formula & space group & system & theory & remark & net spin moment [μ_B/atom] \\
\hline
Cr8NiPd & No. 65 & - & PBEsol & doubtful & 0.00 \\
SrNiP & No. 187 & keeping the SrPtP lattice & LAK & doubtful & 0.16 \\
Ti2FeIr2PdAl2 & P-4m2 & -1% biaxial strain in the (001) plane & HSE12s & - & 0.28 \\
MgMnNi4Au2N2 & No. 139 & (100) biaxial strain, ε∥ = -3%, ε⊥ = 0 & vdW-DF-cx & not the ground state & 0.35 \\
BaFe2Sb2 & No. 139 & - & HSE06 & not the ground state & 1.23 \\
full-Heusler ZrNi2Sn & - & keeping the NbNi2Sn lattice & LAK & - & 0.00 \\
LuMnNO & P4/mmm & - & r2SCAN+rVV10 & not the ground state & 1.22 \\
rutile VO2 & P42/mnm & at 2.5 GPa & HSE06 & - & 0.33 \\